Simulation summary

LDA run on Cu2 Ge1 Hg1 Se2 Te2 [Fmm2, No. 42], (110) surface plane, film 11.9 angstroms in thickness (remark: doubtful: it includes the strain energy of another functional's geometry) finished: surface energy = 0.76 J m-2
HSE06 run on Ag2 Cu4 Pt1 [R3m, No. 160], (11-20) surface plane, film 4.1 angstroms in thickness (remark: doubtful: it includes the strain energy of another functional's geometry) finished: surface energy = 1.34 J m-2
LDA run on Ni1 Pd1 Sr1 Zn1 [R3m, No. 160], (11-20) surface plane, film 8.5 angstroms in thickness (remark: doubtful: it includes the strain energy of another functional's geometry) finished: surface energy = 1.45 J m-2
r²SCAN+SOC run on Cu2PSe4 [I-42m], (101) surface, 14.5 Å film (remark: doubtful: it includes the strain energy of another functional's geometry) finished: surface energy = 0.27 J m-2
r2SCAN run on As3 Ga5 Sb2 [I-4m2, No. 119], (100) surface plane, film 6.2 angstroms in thickness finished: surface energy = 0.66 J m-2
r²SCAN+D3(BJ) run on Bi1 Ge2 Hf1 O8 [I-4m2, No. 119], (100) surface plane, film 10.2 angstroms in thickness finished: surface energy = 0.95 J m-2
LDA run on Au1 Cu1 Ni2 [I-4m2, No. 119], (100) surface plane, film 5.5 angstroms in thickness (remark: doubtful: it includes the strain energy of another functional's geometry) finished: surface energy = 2.57 J m-2
PBEsol run on LiGaSi2O6 clinopyroxene [C2/c, No. 15], (001) surface plane, film 7.4 angstroms in thickness finished: surface energy = 1.41 J m-2
WC run on ZrF4 [P21/c], (001) surface, 11.5 Å film (remark: doubtful: it includes the strain energy of another functional's geometry) finished: surface energy = 0.62 J m-2
MACE-MPA-0 (machine-learned potential) run on Pb2CdSe2Te [P-3m1], (11-20) surface, 8.6 Å film finished: surface energy = 0.13 J m-2
PBEsol run on Cu2 Ga1 Pt5 [Pbam, No. 55], (100) surface plane, film 8.1 angstroms in thickness finished: surface energy = 2.14 J m-2
PBEsol run on SrAuZn3 [I4mm], (100) surface, 6.4 Å film finished: surface energy = 0.89 J m-2
r²SCAN+D3(BJ) run on KGeF2Cl [P21/m], (010) surface, 11.7 Å film finished: surface energy = 0.23 J m-2
MACE-MPA-0 (machine-learned potential) run on Ag1 Ni1 Ti1 [I4mm, No. 107], (110) surface plane, film 11.2 angstroms in thickness finished: surface energy = 1.41 J m-2
HISS run on Al4 Co1 Ni2 [R-3m, No. 166], (0001) surface plane, film 19.4 angstroms in thickness (remark: doubtful: it includes the strain energy of another functional's geometry) finished: surface energy = 1.83 J m-2
r2SCAN run on HfZrAsP [P-6m2], (11-20) surface, 5.5 Å film finished: surface energy = 1.74 J m-2